Simulation summary

* Ti3TaNb2C6 (#10): AM05 (remark: doubtful: it includes the strain energy of another functional's geometry) ΔHf -0.79 eV/atom
* Ag3Cd3Sn2 (#25): PET-OMat-S (machine-learned potential) ΔHf 0.02 eV/atom
* Ti2Sn2S7Se (#8), sheet, 1L: PBE+D3(BJ) ΔHf -0.77 eV/atom
* TaW3Mo (#42): DFT-r2SCAN ΔHf -0.05 eV/atom
* Pt2GeSi (#26): DFT (LDA) ΔHf -0.61 eV/atom
* WMo2 (#69): DFT-PBEsol ΔHf 0.00 eV/atom
* Ge4Si (#12): DFT-r2SCAN (remark: doubtful: it includes the strain energy of another functional's geometry) ΔHf 0.01 eV/atom
* Mo2S3Te (#8): DFT (LDA) (remark: doubtful: it includes the strain energy of another functional's geometry) ΔHf -0.88 eV/atom
* Na2Mg2SbAs (#51): DFT-r2SCAN (remark: doubtful: it includes the strain energy of another functional's geometry) ΔHf -0.72 eV/atom
* HfGeO4 (Cmmm): DFT (LDA) ΔHf -2.86 eV/atom
* InGaAl2S6 (#146): r2SCAN+D4 ΔHf -1.02 eV/atom
* Pb4SnSeTe3S (#44): PET-MAD-S 1.6 (machine-learned potential) ΔHf -0.51 eV/atom
* TaNbVCN2 (Pm): PET-OMat-S (machine-learned potential) ΔHf -0.71 eV/atom
* Pt3Ni5Ge2Si2 (P3m1): DFT-PBEsol ΔHf -0.44 eV/atom
* NbMoReS6 (#8), sheet, 1L: PBE+D3(BJ) ΔHf -0.91 eV/atom
* moganite (SiO2): AM05 (remark: doubtful: it includes the strain energy of another functional's geometry) ΔHf -2.64 eV/atom; vs experiment: SiO2 (α): formation enthalpy = -910.7 kJ/mol (single crystal, 298.15 K, calorimetry)
* Hg2SeTe (#156): PET-MAD-S 1.6 (machine-learned potential) ΔHf -0.22 eV/atom
* Cd2Zn2SiGeS8 (#12): DFT-r2SCAN ΔHf -0.58 eV/atom
* AgAlSb4O12 (#10): DFT (LDA) ΔHf -1.55 eV/atom
* Pb5S4Se (C2/m): rSCAN (remark: doubtful: it includes the strain energy of another functional's geometry) ΔHf -0.67 eV/atom
* Na9SbP2 (Immm): DFT-PBEsol ΔHf -0.32 eV/atom
* Be3La2As2P2 (#38): DFT-PBEsol (remark: doubtful: it includes the strain energy of another functional's geometry) ΔHf -0.53 eV/atom
* CaRuO3 (#140): DFT (LDA) (remark: doubtful: it includes the strain energy of another functional's geometry) ΔHf -2.34 eV/atom
* Hg4ZnTe5 (#44): optB88-vdW (remark: doubtful: it includes the strain energy of another functional's geometry) ΔHf -0.13 eV/atom
* PbCdTe2 (#160), sheet, 1L: PBE+D3(BJ) ΔHf -0.04 eV/atom
* ZrTiSi2 (#31): PET-MAD-S 1.6 (machine-learned potential) ΔHf -0.88 eV/atom
* Mg3Zn2O5 (#12): MACE-MPA-0 (machine-learned potential) ΔHf -2.28 eV/atom
* Cs2PdI2Br4 (#139): PET-MAD-S 1.6 (machine-learned potential) ΔHf -1.25 eV/atom
* Cd3HgTe4 (#8): DFT (LDA) (remark: doubtful: it includes the strain energy of another functional's geometry) ΔHf -0.31 eV/atom
* Sn2Ge3S2Te3 (#8): PET-MAD-S 1.6 (machine-learned potential) ΔHf -0.19 eV/atom
* Mg4CuAu3Sn4 (#215): PET-MAD-S 1.6 (machine-learned potential) ΔHf -0.39 eV/atom
* Tl3VSe4 (#217): DFT-PBEsol ΔHf -0.48 eV/atom